Computed values

crystal, case, theory, remark, result
unsupported (001) nanosheet comprising 4 cationic layers of m-Hf₀.₅Zr₀.₅O₂ (P21/c), "Hf/Zr alternating plane by plane, lateral cell relaxed, areas of the unrelaxed cut, unpassivated", r²SCAN on r²SCAN+rVV10 geometries, "not checked against measurements; the film left that phase as it relaxed, and what it became depends on the search", slab energy in excess of the bulk crystal divided by the total area of both surfaces 1.080 J/m2; energy measured from that of the bulk P21/c monoclinic structure 448.5 meV per cation; magnitude of the vacuum-level step across the film 0.00 eV
a free-standing (010) film of 6 cation layers cut from non-polar orthorhombic (Pbcn) ZrO2, "indexed on a 5.0 × 5.6 × 5.2 Å cell, bare", PBEsol on r²SCAN+rVV10 geometries, "not checked against measurements; the Pbcn crystal isn't quite a minimum; the film left that phase as it relaxed, and what it became depends on the search", slab energy in excess of the bulk crystal divided by the total area of both surfaces 1.116 J/m2; energy measured from that of the bulk P21/c monoclinic structure 462.1 meV per cation; magnitude of the vacuum-level step across the film 0.00 eV
"slab model of the orthorhombic Pca21 HfO₂ (111) surface (free-standing, 5 cation layers)", "c-axis polarization, 3 NH₃ added to each side of the slab, in-plane cell area 45 Å²", r²SCAN on r²SCAN+rVV10 geometries, not checked against measurements; includes the effect of the field from its faces' net charge, "surface excess energy per unit area relative to the parent crystal and gaseous NH₃ at 0 K, averaged over both sides 0.488 J/m2; relative energy ΔE taking the bulk m-phase (P21/c) and isolated NH₃ at 0 K as zero 198.5 meV per cation; reaction energy per NH₃ taken up by the bare film (negative if exothermic) -0.947 eV"